Formula	Space group	Case	Functional	Remark	Result
first transition state in the aqueous cleavage of the Si-N bond of Si(NH2)3-NHSiH3 (a cluster model of silicon nitride) by H2O2 (keeping its O-O bond)	-	3 further explicit waters, etchant at 1 mol/L, associative path; at this point: Si-O forms	B3LYP-D4/C-PCM	-	Si–N(leaving group) distance 1.709 angstrom; absolute value of the imaginary frequency 54 cm^-1; d(Si–O) of the forming bond 2.656 angstrom; angle θ between the incipient bond and the bond to the leaving group (LG) 76 °
a single Pd adatom on Mo(110)	-	unreacted with the surface	r2SCAN+rVV10	this method missed its lab check	atomic binding energy to the surface, referenced to the atom in vacuum (positive if bound) 4.81 eV
NiAl	Pm-3m, #221	ruthenium diffusion via vacancies, occupying the Ni lattice site, associated with a missing Ni atom	optB86b-vdW on r2SCAN geometries	not checked against measurements	impurity–vacancy binding energy (positive if attractive) 0.04 eV
amorphous oxide with a metal composition of In:Ga:Zn = 3:1:2	-	O atom (bonded to 1 In, 1 Ga and 1 Zn at 1.81 to 2.17 Å) (the higher in coupling of 2 such), quenched sample no. 7, free of defects	r2SCAN with semicore states	such values missed their lab check; a learned potential made the glass	electric quadrupole coupling constant C_Q of the O-17 nucleus 5.22 MHz